At the r²SCAN+rVV10 level, SbNSe (P21/c) shows an E above hull of 90 meV atom⁻¹, a crystal binding energy relative to isolated atoms of 3.52 eV atom⁻¹, a mass density of 3.71 g/cm³ and a formation enthalpy with spin-orbit coupling of -0.083 eV atom⁻¹.

According to r²SCAN shifted to the HSE06 gap, K3In2RhO6 (#12) has a RI (long-wavelength limit) of 2.00, a high-frequency relative permittivity of 4.00, an index of refraction n for 589 nm light of 2.05, a long-wavelength Δn of 0.144, a 589 nm birefringence of 0.169 and a V-number of 24.